crystal; symmetry; method; result
monoclinic FeNiP2; P2_1/m, #11; DFT (PBEsol); theoretical band gap Eg 0.00 eV
rhombohedral PtCu2Au7AlO2; R3m, #160; r2SCAN+rVV10; ΔEf -0.70 eV/atom
tetragonal Ir2TaGa; I4/mmm, #139; DFT (PBEsol); ΔEf -0.58 eV/atom
perovskite-type Sc3InB; -; DFT (PBEsol); "logarithmic average phonon frequency ω_log 20.9 meV; London penetration depth λL in the clean limit 98 nm; clean-limit coherence length 33 nm; superconducting gap anisotropy on the Fermi surface 49 %; electron–phonon coupling constant times mean square phonon energy 637 meV²"
Na2BaSnS4; I-42m; r2SCAN meta-GGA; ΔEf -1.40 eV/atom
tetragonal In2SbTe; P4/mmm, #123; r2SCAN, from the optical spectrum; free-carrier plasma energy 5.97 eV
hexagonal NaSrHg2Pb2; P-6m2, #187; DFT (PBEsol); ρ(300 K) 41.4 micro-ohm cm
RbBaOF; P4/mmm; r2SCAN+rVV10; average volume per atom 21.2 Å3/atom